Calculated properties

crystal  space group  theory  formation energy from the elements [eV atom⁻¹]
thallium lead telluride Tl4PbTe3  I4/mcm, tetragonal  r²SCAN+rVV10  -0.40